DFT results

MgCo2P2 (I4/mmm)
functional: DFT-r2SCAN
remark: the magnetic order is undecided
net magnetic moment μ: 0.00 μB/atom

1T-molybdenum ditelluride (P3̄m1)
functional: vdW-DF-cx
net magnetic moment μ: 0.00 μB/atom

LuCuO₃ (Pbcm)
functional: r2SCAN+U
net magnetic moment μ: 0.00 μB/atom

AgInSiTe₄ (I4̄)
functional: DFT-r2SCAN
net magnetic moment μ: 0.00 μB/atom

SbNOF₈ (P1)
functional: DFT-r2SCAN
net magnetic moment μ: 0.00 μB/atom

Tl₂Ag₂HgZn₃As₄Se₁₂ (C2)
functional: r2SCANh
net magnetic moment μ: 0.00 μB/atom

MgAl2S4 (R-3m)
functional: r2SCAN+rVV10
net magnetic moment μ: 0.00 μB/atom

imiterite Ag₂HgS₂
functional: DFT-r2SCAN
net magnetic moment μ: 0.00 μB/atom